PtPdSi2 (Pmc2_1, No. 26), (010) facet, 12.0 Å film | PBEsol | surface energy per unit area 2.24 J m⁻²
Co2AsSb (Cm, No. 8), (010) facet, 11.0 Å film | PBEsol | near-Fermi-level density of states (DOS, window half-width ≈ 0.2 eV) 0.729 states/eV per atom
antifluorite Be2B, (111) facet, 15.8 Å film | PBE | surface energy per unit area 1.86 J m⁻²
V2CO2 (I-4m2), sheet, 3 layers | r2SCAN+rVV10 | near-Fermi-level density of states (DOS, window half-width ≈ 0.2 eV) 0.505 states/eV per atom | spin polarization near the Fermi level 73.08 % | maximum local spin moment 0.986 Bohr magnetons
AlInGaAs3 (Cc, No. 9) | revPBE+D3(BJ) (remark: doubtful: it includes the strain energy of another functional's geometry) | formation energy referenced to the Imm2 phases of In2GaAs3 and Al2GaAs3 0.848 meV/atom
Ca2NH (P-3m1, No. 164), (11-20) facet, 7.0 Å film | PBEsol+D3 | EA 1.54 eV
K2Ag2TiTe4 (P42/mcm) | PET-OMat-S+D3(BJ) (machine-learned potential) | bulk modulus K 25 GPa
Bi4S3Te3, As at the S position (3-fold site) in a sheet, 1 in 6 | HSEsol (remark: doubtful) | workfunction 6.05 eV